monoclinic BiCdHK2 (space group #11) | r2SCAN+rVV10 | CBM effective mass 0.25 m₀
La4Ga6O15 (space group Ima2) | r2SCAN meta-GGA | CBM effective mass 0.40 m₀
AgGaSiS4 (space group I-4) | r2SCAN meta-GGA | CBM effective mass 0.32 m₀
monoclinic CrS4Sb (space group #12) | r2SCAN+rVV10 | CBM effective mass 1.70 m₀
C8H10Mn3N8O10 (space group P21/c) | r2SCAN+rVV10 | CBM effective mass 12.00 m₀
tetragonal holmium orthoarsenate (HoAsO4) (space group #141) | r2SCAN meta-GGA | CBM effective mass 0.47 m₀
orthorhombic BiCa2O5Zn (space group #36) | r2SCAN meta-GGA | CBM effective mass 1.50 m₀
AgCuVO4 (space group I-4) | r2SCAN meta-GGA | CBM effective mass 2.00 m₀